## Zr4CoBi2 [I4/mcm, no. 140], (110)-oriented surface
RPBE results
adsorption energy of N by RPBE: -2.31 eV